DFT (r2SCAN) gives wurtzite-stannite Cu2HgGeS4 in Pmn21 an electron-phonon coupling strength calculated with r2SCAN at a hole concentration of 0.1 per atom of 0.21, an ω_log (r2SCAN, 0.1 holes/atom) of 13.1 meV, a r2SCAN-based critical temperature for superconductivity in anisotropic theory under p-type doping of 0.1 holes per atom of 0.0 K and a r2SCAN superconducting transition temperature at a doping of 0.1 holes per atom of 0.0 K. DFT (r2SCAN) gives Ag2HgGeS4 in Pc an electron-phonon coupling strength calculated with r2SCAN at a hole concentration of 0.1 per atom of 0.56, an ω_log (r2SCAN, 0.1 holes/atom) of 8.0 meV, a r2SCAN-based critical temperature for superconductivity in anisotropic theory under p-type doping of 0.1 holes per atom of 1.5 K and a r2SCAN superconducting transition temperature at a doping of 0.1 holes per atom of 1.3 K. DFT (r2SCAN) gives rhombohedral CdGa4As4S in R3m, #160 an electron-phonon coupling strength calculated with r2SCAN at a hole concentration of 0.1 per atom of 0.38, an ω_log (r2SCAN, 0.1 holes/atom) of 15.2 meV, a r2SCAN-based critical temperature for superconductivity in anisotropic theory under p-type doping of 0.1 holes per atom of 0.4 K and a r2SCAN superconducting transition temperature at a doping of 0.1 holes per atom of 0.4 K. DFT (r2SCAN) predicts that AgIn3P2Se2 in P-4m2 has an electron-phonon coupling strength calculated with r2SCAN at a hole concentration of 0.1 per atom of 0.20, an ω_log (r2SCAN, 0.1 holes/atom) of 9.0 meV, a r2SCAN-based critical temperature for superconductivity in anisotropic theory under p-type doping of 0.1 holes per atom of 0.0 K and a r2SCAN superconducting transition temperature at a doping of 0.1 holes per atom of 0.0 K. DFT (r2SCAN) predicts that monoclinic As2TeSe2 in C2/m, #12 has an electron-phonon coupling strength calculated with r2SCAN at a hole concentration of 0.1 per atom of 0.85, an ω_log (r2SCAN, 0.1 holes/atom) of 7.1 meV, a r2SCAN-based critical temperature for superconductivity in anisotropic theory under p-type doping of 0.1 holes per atom of 4.2 K and a r2SCAN superconducting transition temperature at a doping of 0.1 holes per atom of 4.1 K. DFT (r2SCAN) gives monoclinic RbAgHfSe3 in P2_1/m, #11 an electron-phonon coupling strength calculated with r2SCAN at a hole concentration of 0.1 per atom of 0.28, an ω_log (r2SCAN, 0.1 holes/atom) of 9.9 meV, a r2SCAN-based critical temperature for superconductivity in anisotropic theory under p-type doping of 0.1 holes per atom of 0.0 K and a r2SCAN superconducting transition temperature at a doping of 0.1 holes per atom of 0.0 K. DFT (r2SCAN) predicts that pyrite-type CdS2 has an electron-phonon coupling strength calculated with r2SCAN at a hole concentration of 0.1 per atom of 0.30, an ω_log (r2SCAN, 0.1 holes/atom) of 20.5 meV, a r2SCAN-based critical temperature for superconductivity in anisotropic theory under p-type doping of 0.1 holes per atom of 0.1 K and a r2SCAN superconducting transition temperature at a doping of 0.1 holes per atom of 0.0 K. DFT (r2SCAN) predicts that monoclinic Cu2CdSnSeS3 in Cm, #8 has an electron-phonon coupling strength calculated with r2SCAN at a hole concentration of 0.1 per atom of 0.19, an ω_log (r2SCAN, 0.1 holes/atom) of 12.4 meV, a r2SCAN-based critical temperature for superconductivity in anisotropic theory under p-type doping of 0.1 holes per atom of 0.0 K and a r2SCAN superconducting transition temperature at a doping of 0.1 holes per atom of 0.0 K. DFT (r2SCAN) predicts that monoclinic Zn2Sn2Sb3P in C2, #5 has an electron-phonon coupling strength calculated with r2SCAN at a hole concentration of 0.1 per atom of 0.37, an ω_log (r2SCAN, 0.1 holes/atom) of 10.6 meV, a r2SCAN-based critical temperature for superconductivity in anisotropic theory under p-type doping of 0.1 holes per atom of 0.2 K and a r2SCAN superconducting transition temperature at a doping of 0.1 holes per atom of 0.2 K. DFT (r2SCAN) predicts that tetragonal CuIn2PS2 in I-4m2, #119 has an electron-phonon coupling strength calculated with r2SCAN at a hole concentration of 0.1 per atom of 0.21, an ω_log (r2SCAN, 0.1 holes/atom) of 8.0 meV, a r2SCAN-based critical temperature for superconductivity in anisotropic theory under p-type doping of 0.1 holes per atom of 0.0 K and a r2SCAN superconducting transition temperature at a doping of 0.1 holes per atom of 0.0 K. DFT (r2SCAN) gives tetragonal Ag2ZnGeTe4 in I-4, #82 an electron-phonon coupling strength calculated with r2SCAN at a hole concentration of 0.1 per atom of 0.37, an ω_log (r2SCAN, 0.1 holes/atom) of 7.1 meV, a r2SCAN-based critical temperature for superconductivity in anisotropic theory under p-type doping of 0.1 holes per atom of 0.2 K and a r2SCAN superconducting transition temperature at a doping of 0.1 holes per atom of 0.2 K. DFT (r2SCAN) predicts that cubic MgCd3S4 in P-43m, #215 has an electron-phonon coupling strength calculated with r2SCAN at a hole concentration of 0.1 per atom of 0.23, an ω_log (r2SCAN, 0.1 holes/atom) of 9.3 meV, a r2SCAN-based critical temperature for superconductivity in anisotropic theory under p-type doping of 0.1 holes per atom of 0.0 K and a r2SCAN superconducting transition temperature at a doping of 0.1 holes per atom of 0.0 K. DFT (r2SCAN) predicts that pyrite-type GeN2 has an electron-phonon coupling strength calculated with r2SCAN at a hole concentration of 0.1 per atom of 0.29, an ω_log (r2SCAN, 0.1 holes/atom) of 54.2 meV, a r2SCAN-based critical temperature for superconductivity in anisotropic theory under p-type doping of 0.1 holes per atom of 0.2 K and a r2SCAN superconducting transition temperature at a doping of 0.1 holes per atom of 0.2 K. DFT (r2SCAN) gives rhombohedral Bi2SnTe4 in R-3m, #166 an electron-phonon coupling strength calculated with r2SCAN at a hole concentration of 0.1 per atom of 1.08, an ω_log (r2SCAN, 0.1 holes/atom) of 7.4 meV, a r2SCAN-based critical temperature for superconductivity in anisotropic theory under p-type doping of 0.1 holes per atom of 7.3 K and a r2SCAN superconducting transition temperature at a doping of 0.1 holes per atom of 6.9 K. DFT (r2SCAN) predicts that monoclinic Ag2HgSnTe2S2 in C2, #5 has an electron-phonon coupling strength calculated with r2SCAN at a hole concentration of 0.1 per atom of 0.45, an ω_log (r2SCAN, 0.1 holes/atom) of 5.9 meV, a r2SCAN-based critical temperature for superconductivity in anisotropic theory under p-type doping of 0.1 holes per atom of 0.5 K and a r2SCAN superconducting transition temperature at a doping of 0.1 holes per atom of 0.4 K. DFT (r2SCAN) predicts that Ag2PbSeS2 in Cmc21 has an electron-phonon coupling strength calculated with r2SCAN at a hole concentration of 0.1 per atom of 0.40, an ω_log (r2SCAN, 0.1 holes/atom) of 6.1 meV, a r2SCAN-based critical temperature for superconductivity in anisotropic theory under p-type doping of 0.1 holes per atom of 0.2 K and a r2SCAN superconducting transition temperature at a doping of 0.1 holes per atom of 0.2 K. DFT (r2SCAN) predicts that CaZn3Te4 in I-42m has an electron-phonon coupling strength calculated with r2SCAN at a hole concentration of 0.1 per atom of 0.99, an ω_log (r2SCAN, 0.1 holes/atom) of 3.8 meV, a r2SCAN-based critical temperature for superconductivity in anisotropic theory under p-type doping of 0.1 holes per atom of 2.8 K and a r2SCAN superconducting transition temperature at a doping of 0.1 holes per atom of 2.8 K. DFT (r2SCAN) gives orthorhombic Ag3AsS4 in Pmn2_1, #31 an electron-phonon coupling strength calculated with r2SCAN at a hole concentration of 0.1 per atom of 1.17, an ω_log (r2SCAN, 0.1 holes/atom) of 5.1 meV, a r2SCAN-based critical temperature for superconductivity in anisotropic theory under p-type doping of 0.1 holes per atom of 5.1 K and a r2SCAN superconducting transition temperature at a doping of 0.1 holes per atom of 4.9 K. DFT (r2SCAN) predicts that orthorhombic GaAl4Sb5 in Imm2, #44 has an electron-phonon coupling strength calculated with r2SCAN at a hole concentration of 0.1 per atom of 0.36, an ω_log (r2SCAN, 0.1 holes/atom) of 14.4 meV, a r2SCAN-based critical temperature for superconductivity in anisotropic theory under p-type doping of 0.1 holes per atom of 0.2 K and a r2SCAN superconducting transition temperature at a doping of 0.1 holes per atom of 0.2 K. DFT (r2SCAN) predicts that monoclinic Cu2HgGeSe2S2 in C2, #5 has an electron-phonon coupling strength calculated with r2SCAN at a hole concentration of 0.1 per atom of 0.29, an ω_log (r2SCAN, 0.1 holes/atom) of 11.3 meV, a r2SCAN-based critical temperature for superconductivity in anisotropic theory under p-type doping of 0.1 holes per atom of 0.0 K and a r2SCAN superconducting transition temperature at a doping of 0.1 holes per atom of 0.0 K. DFT (r2SCAN) predicts that cubic Cd3ZnTe4 in P-43m, #215 has an electron-phonon coupling strength calculated with r2SCAN at a hole concentration of 0.1 per atom of 0.31, an ω_log (r2SCAN, 0.1 holes/atom) of 4.8 meV, a r2SCAN-based critical temperature for superconductivity in anisotropic theory under p-type doping of 0.1 holes per atom of 0.0 K and a r2SCAN superconducting transition temperature at a doping of 0.1 holes per atom of 0.0 K.